Computed values

| compound | space group | case | functional | remark | result | measured |
|---|---|---|---|---|---|---|
| NiPt2IrSi4 | Pm | biaxial ε∥ = +3%, (100) plane | DFT-PBEsol | - | volume 14.5 Å^3/atom | - |
| SnTiBa2O6 | P4/mmm | - | WC | doubtful: it includes the strain energy of another functional's geometry | enthalpy of formation -2.74 eV per atom | - |
| TiBaO2S | Pmm2 | biaxial ε∥ = -0.8%, (010) plane | DFT-PBEsol | - | E_strained − E_unstrained 1.430 meV per atom; mean in-plane stress σ∥ (positive = tensile) -1.560 GPa | - |
| Ru2W2GeSi7 | Pm | - | MACE-MPA-0 (machine-learned potential) | - | lowest optical phonon frequency at Γ (imaginary shown as negative) 67.35 cm⁻¹ | - |
| AlSb | F-43m | +3% biaxial strain in the (111) plane, other dimensions held | DFT-PBE | - | mh* (harmonic average over directions) 0.134 m_e; E_strained − E_unstrained 19.39 meV per atom; mean in-plane stress σ∥ (positive = tensile) 3.208 GPa | unstrained AlSb (F-43m): hole mass 0.4 m_e |
| CdBeSeTe | P3m1 | - | DFT-r2SCAN | doubtful: it includes the strain energy of another functional's geometry | enthalpy of formation -0.46 eV per atom | - |
| SnSSe | P21/m | biaxial ε∥ = -1.6%, (100) plane | MACE-MPA-0+D3(BJ) (machine-learned potential) | - | volume 23.3 Å^3/atom | - |
| B4 ZnO | - | [0001] axis strained uniaxially by +3% | DFT-PBEsol | - | lattice parameter a 3.200 Å; lattice parameter c 5.374 Å; D_calc 5.670 g/cm3; mean nearest-neighbor separation 1.976 Å; smallest first-neighbour distance of zinc 1.976 Å; distance from Zn to its farthest first-shell neighbor 1.986 Å | unstrained ZnO (P63mc): density 5.67 g/cm³ (298 K); unstrained ZnO (wurtzite, P63mc): a = 3.25, c = 5.21 Å (300 K) |
| Rh3Mo7 | P3m1 | - | DFT-PBEsol | - | D_calc 10.92 g/cm3; mean nearest-neighbor separation 2.686 Å; lattice parameter a 2.737 Å; lattice parameter c 22.98 Å; average Mo-site bond length (12 nearest neighbors) 2.783 Å | - |
| BiTi3 | P63/mmc | - | SevenNet-l3i5 (machine-learned potential) | - | volume 18.8 Å^3/atom | - |
| Sn3TeSe3S2 | R3 | - | DFT-PBE | - | CBM effective mass 0.29 m_e | - |
| trigonal Se | P3121 | +3% biaxial strain in the (0001) plane, other dimensions held | DFT (LDA) | doubtful: it relaxed to a cell whose proportions differ from the given one's by over 8% | mh* (harmonic average over directions) 0.222 m_e; E_strained − E_unstrained 7.278 meV per atom; mean in-plane stress σ∥ (positive = tensile) 1.551 GPa | unstrained Se (trigonal, P3121): hole mass 1.4 m_e (density-of-states) |